{"compound": "Rb2LiTiCl6", "space_group": "P-3m1", "method": "DFT-PBEsol", "formation enthalpy [eV per atom]": -1.89}
{"compound": "MgMnVP2O8F2", "space_group": "P-1", "system": "neutral P vacancy (Vac_P), supercell of 30 atoms", "method": "r²SCAN+rVV10", "calculated width of the largest electronic gap close to EF [eV]": 0.948, "calculated electronic gap between occupied and empty levels [eV]": 0.466}